ordered Bi2S1.5Te1.5 [Cm], biaxially strained by +1.6% in the (100) plane; PBE+D3(BJ); mean electron mass 0.27 m_e